Simulation summary

Task: estimate the r2SCAN result for Ta at the Nb position (next to 8 Nb) in Nb₉Mo₇ (space group Pm-3m, No. 221) (1 in every 18 substituted).
Answer: lattice constant a 6.455 Å, doped-site bond distance d_avg, averaged over the 8 nearest neighbours 2.820 Å and relative change in volume per atom 0.010 %

Task: estimate the MS-B86bl result for Fe₆Ga₂B (space group P-62m, No. 189).
Answer: magnetic moment 1.52 μB per atom

Q: What does r2SCAN give for the (010) surface of MgSnZn2O4 (space group Cm) (6.7 Å film)?
A: The ionisation energy is 4.83 eV.

Q: What does HSE06 give for a two-dimensional crystal of InSbSe (remark: doubtful)?
A: The EA is 3.62 eV.